DFT results

r2SCAN gives ReSc2Si2 (P4/mbm) an unscreened intraband plasma energy of 3.34 eV, a minimum Drude plasma frequency over polarization directions of 3.29 eV, a lowest plasmon excitation energy of 18.43 eV, a solar absorptance at zero transmittance of 48 %, a visible transmittance T_vis at a film thickness of 10 nm of 26 % and a spectral width of the hyperbolic regime of 0.00 eV. r2SCAN gives Ga5CuRh6 (Cmmm) a Ga 4p orbital occupancy per atom of 2.1 and an occupied Ga 4p band centre relative to EF of -4.47 eV. r2SCAN predicts that NbNiRhPt (I-4m2) has a reflectance at 450 nm of 58 %, a reflectance at 550 nm of 59 %, a reflectance at 633 nm of 55 % and a reflectance at 650 nm of 55 %. r2SCAN predicts that Ca3MgAg4 (P4/mmm) has a shortest Ca–Ag bond length of 3.04 angstrom and a shortest Mg–Ag bond length of 3.04 angstrom. r2SCAN gives GaMnCrN (P-3m1) a plasma frequency of 2.01 eV, an rms electron group velocity at EF of 2.04 ×10⁵ m/s, a product of resistivity and mean free path of 27.3 ×10⁻¹⁶ Ω m², a ħω_p,min of 1.72 eV, a maximum plasma frequency of 2.14 eV and a resistivity scaling figure of merit ρλ for the best axis of 24.4 ×10⁻¹⁶ Ω m². r2SCAN predicts that AlPtRuHf (I-4m2) has a Fermi-level DOS including spin-orbit effects of 0.21 per eV per atom and a cohesive energy including spin-orbit coupling of 6.19 eV atom⁻¹. r2SCAN+rVV10 predicts that LaAs3S6 (P21/m) has a hole effective mass at 8° from the normal to the ab plane of 1.5 m_0, a b-axis hole effective mass of 1.7 m_0 and a hole effective mass at 8° from the a axis of 3.1 m_0. r2SCAN gives BiPd8 (I4/mmm) a formation energy of -0.13 eV atom⁻¹.